compound, space group, case, functional, remark, energy of formation [eV]
In3Ga4AsSb6, Cm, "neutral In vacancy (site 1 of 3), 42-atom cell, from the pure elements", DFT-PBEsol, -, 1.37
CuMg2Y2, C2/c, "neutral missing yttrium atom (v_{Y}), 30-atom cell, from the pure elements", hybrid DFT (HSE06), doubtful: it includes the strain energy of another functional's geometry, 1.75
AlTe2Y6, P-62m, "neutral native tellurium interstitial (Te_{i}), 27-atom cell, from the pure elements", vdW-DF3-opt1, doubtful: it includes the strain energy of another functional's geometry, -0.86
PtSSe3Ta, P3m1, "neutral hydrogen interstitial defect (H_{i}), 24-atom cell, from the pure elements", rVV10, -, 0.24